DFT results

According to r²SCAN+rVV10, Zn3Ta2O8 (C2/c) has an electron density-of-states effective mass of 0.84 m₀, a valence-band DOS effective mass of 10.46 m₀, a closest approach in energy of the next band to the lowest conduction band in the vicinity of the CBM of 0.06 eV, a smallest principal value of the conduction-band effective mass tensor of 0.53 m₀, a largest principal value of the conduction-band effective mass tensor of 1.64 m₀ and an energy separation between the CBM and the opposite-spin conduction band edge of 0.00 eV.

At the r²SCAN+rVV10 level, ScGaO3 (C2/m) shows an electron density-of-states effective mass of 0.47 m₀, a valence-band DOS effective mass of 5.44 m₀, a closest approach in energy of the next band to the lowest conduction band in the vicinity of the CBM of 0.49 eV, a smallest principal value of the conduction-band effective mass tensor of 0.42 m₀, a largest principal value of the conduction-band effective mass tensor of 0.59 m₀ and an energy separation between the CBM and the opposite-spin conduction band edge of 0.00 eV.